Calculated properties

single Mo adatom on a coherently strained Cu bilayer on a substrate of Ru(0001) by r2SCAN+rVV10 (remark: not checked against measurements; a lower site may have been missed; the adatom is metastable, as it's lower once it enters or rearranges the surface; functionals disagree on its spin; the added element's arrangement is assumed) => hopping diffusion barrier E_hop along the lowest-barrier direction 0.013 eV
single adsorbed Mo atom on Mo(110) surface-alloyed with Ti to 25% of the top layer by RPBE (remark: not checked against measurements; the added element's arrangement is assumed) => hopping diffusion barrier E_hop along the lowest-barrier direction 1.106 eV
Mo monomer on a monolayer of Ag strained pseudomorphically to W(110) by PBEsol (remark: not checked against measurements; the clean slab's structure differs between functionals; the added element's arrangement is assumed) => hopping diffusion barrier E_hop along the lowest-barrier direction 0.266 eV
single Si adatom on Si(111), with one H on each top Si atom by r2SCAN+rVV10 (remark: this method missed its lab check on barriers; it has partly or wholly broken a bond of the surface) => hopping diffusion barrier E_hop along the lowest-barrier direction 1.226 eV
N_1 on Ta(110) by PBEsol (remark: the same calculation in r2SCAN+rVV10 missed its lab check on barriers) => hopping diffusion barrier E_hop along the lowest-barrier direction 1.519 eV
single Ir adatom on bare CoSi2(111), ending in a Si-Co-Si trilayer by RPBE (remark: the same calculation in r2SCAN+rVV10 missed its lab check on barriers) => hopping diffusion barrier E_hop along the lowest-barrier direction 2.088 eV
single Ag atom adsorbed on the Cu(100) surface at a biaxial tensile strain of 1.5% by r2SCAN+rVV10 (remark: not checked against measurements) => hopping diffusion barrier E_hop along the lowest-barrier direction 0.464 eV, activation barrier for atomic exchange between the adatom and the surface layer 0.945 eV
single adsorbed Ir atom on Ir(111) surface-alloyed with Sn to 25% of the top layer by RPBE (remark: not checked against measurements; the added element's arrangement is assumed) => hopping diffusion barrier E_hop along the lowest-barrier direction 0.531 eV, activation barrier for atomic exchange between the adatom and the surface layer 0.572 eV
single Ru adatom on fcc Co(111) by RPBE (remark: the same calculation in r2SCAN+rVV10 missed its lab check on barriers) => hopping diffusion barrier E_hop along the lowest-barrier direction 0.106 eV
adsorbed Al monomer on clean NiSi(010) (Miller indices referred to the Pnma cell with shortest edge b) by RPBE (remark: the same calculation in r2SCAN+rVV10 missed its lab check on barriers; the thin slab distorts; the surface is metastable, as it has a lower form) => hopping diffusion barrier E_hop along the lowest-barrier direction 0.823 eV
Ru_1 on Rh(110) by r2SCAN+rVV10 (remark: this method missed its lab check on barriers; functionals disagree on its spin; the slab's magnetism may be an artefact) => hopping diffusion barrier E_hop along the lowest-barrier direction 0.642 eV, ΔE_hop, second easiest direction 1.672 eV, activation barrier for atomic exchange between the adatom and the surface layer 0.763 eV
a single Mo adatom on monolayer MoSe2 by PBEsol (remark: the same calculation in r2SCAN+rVV10 missed its lab check on barriers; assumes that the spin changes freely along the path; functionals disagree on its spin) => hopping diffusion barrier E_hop along the lowest-barrier direction 0.489 eV